DFT results

| formula | symmetry | case | method | remark | defect formation energy [eV] |
|---|---|---|---|---|---|
| HfTiSi₂O₈ | Immm, orthorhombic | neutral Si-on-Ti antisite, 48-atom supercell, elemental reference states | HSE06 | doubtful: it includes the strain energy of another functional's geometry | 2.13 |